Task: estimate the HSE06 on r²SCAN+rVV10 geometries result for vacancy-compensated Mg-doped Pca2₁ Hf₀.₅Zr₀.₅O₂, Mg on 3.12% of cation sites and vacancies on 1.56% of O sites (biaxially strained (-3%) (001) film, single Zr₁₆Hf₁₅MgO₆₃ SQS, coherent polarization reversal by exchange of the polar and nonpolar spacer layers) (remark: not checked against measurements).
Answer: ferroelectric switching barrier 62.1 meV per formula unit